DFT results

A (100) slab of NaAlF4 (space group Cmcm) (outermost layer NaAlF4, subsurface NaAlF4) was studied in DFT-r2SCAN, where its filled surface states above valence top equals 0.74 eV, its empty surface states below conduction bottom equals 0.71 eV and its tensile surface stress averaged over directions equals 0.7 N/m.